[DFT (r2SCAN)] Ba6AgZn5 (Cmmm): elastic constant (C44) = 16.0 GPa, elastic constant (C55) = 16.5 GPa, elastic constant (C66) = 13.4 GPa
[r2SCAN+rVV10] AgCaSbTe3 (#11): elastic constant (C44) = 12.6 GPa, elastic constant (C55) = 15.8 GPa, elastic constant (C66) = 31.0 GPa, elastic constant (C15) = -3.1 GPa, elastic constant (C25) = -1.0 GPa, elastic constant (C35) = -3.3 GPa
[r2SCAN+rVV10] C14H24Ag2F4O4S4 (P-1): elastic constant (C24) = 0.1 GPa, elastic constant (C25) = 0.3 GPa, elastic constant (C26) = 2.1 GPa, elastic constant (C34) = -4.5 GPa, elastic constant (C35) = -1.5 GPa, elastic constant (C36) = -0.1 GPa
[DFT (r2SCAN)] Mg4Y5Ca (#123): elastic constant (C11) = 58.2 GPa, elastic constant (C12) = 28.9 GPa, elastic constant (C13) = 31.3 GPa, elastic constant (C33) = 49.0 GPa, elastic constant (C44) = 38.1 GPa, elastic constant (C66) = 38.9 GPa